Simulation summary

Task: estimate the LDA (VWN) result for β-HfNBr.
Answer: calculated electronic band gap 1.72 eV

Task: estimate the TM result for Pt2Mo-type VNi2 (space group Immm).
Answer: calculated electronic band gap 0.00 eV

Task: estimate the SevenNet-0 (machine-learned potential) result for orthorhombic MoCuAl (space group Fmmm) (remark: doubtful: it relaxed to a cell whose proportions differ from the given one's by over 8%).
Answer: G_Hill 35.51 GPa, polycrystalline Young's modulus (Hill) 98.18 GPa, Poisson's ratio (Hill) 0.382, polycrystalline P-wave velocity 5.187 km s⁻¹, v_t (polycrystal) 2.263 km s⁻¹ and Debye temperature from elastic wave velocities 309.3 K

Task: estimate the PET-MAD-S 1.6+D3(BJ) (machine-learned potential) result for hexagonal LuHBrI (space group P6_3mc) (remark: without LO-TO splitting).
Answer: highest optical phonon frequency at Γ 1066 cm^-1

Q: What does hybrid DFT (HSE06) give for orthorhombic Rb2PdS2 (space group Immm) (on the lattice of K2PdS2)?
A: The calculated electronic band gap is 2.32 eV.

Task: estimate the DFT (r2SCAN) result for rhombohedral ordered HgS0.2Se0.2Te0.6 (space group R3m) (-1% uniaxial strain along [0001]).
Answer: mean lateral strain ε_lat 0.314 %

Q: What does r2SCAN+D4 give for hexagonal Mg6SeS5 (space group P-62m)?
A: The conduction-band effective mass is 0.42 mₑ.

Q: What does DFT (r2SCAN) give for Ta4Pd5Au (space group Cmmm)?
A: The V/N is 16.1 Å3/atom.

Task: estimate the SevenNet-0 (machine-learned potential) result for Ni2AuAl (space group P4/mmm).
Answer: K_0 158 GPa

Q: What does hybrid DFT (HSE06) give for rhombohedral BeZnSTe (space group R3m)?
A: The calculated E_g^dir is 1.777 eV.

Task: estimate the DFT-PBEsol result for MgGa2SiP4 (space group I-42m) (on the lattice of MgGa2SiAs4).
Answer: lowest zone-centre optic mode frequency (negative when imaginary) 107.0 cm^-1

Q: What does rev-vdW-DF2 give for orthorhombic Na2ScF5 (space group Immm) (at 6 GPa)?
A: The calculated E_g^dir is 6.281 eV.

Q: What does DFT-PBEsol give for NbAl7 (space group Fm-3m)?
A: The calculated electronic band gap is 0.00 eV.

Task: estimate the DFT-PBEsol result for tetragonal MgAl4 (space group I4/m).
Answer: V/N 17.2 Å3/atom

Q: What does DFT-PBEsol give for tetragonal Pt5Au (space group P4/mmm) (+2.4% biaxial strain in the (001) plane, other dimensions held) (remark: without LO-TO splitting)?
A: The highest optical phonon frequency at Γ is 170 cm^-1.

Q: What does DFT (r2SCAN) give for delta′-NbN (space group P6_3/mmc) (+1.6% uniaxial strain along [0001])?
A: The lattice parameter along the a axis is 2.961 angstrom, the c is 5.673 angstrom, the density is 8.246 g/cc, the mean nearest-neighbour distance is 2.221 angstrom, the shortest N–neighbor distance in the first coordination shell is 2.221 angstrom and the maximum first-shell N–neighbour separation r_max is 2.221 angstrom.
When unstrained NbN (cubic, Fm-3m) is measured, the density is 8.47 g/cm³ (298 K). When unstrained NbN (hexagonal, P63/mmc) is measured, a = 2.968, c = 5.548 Å.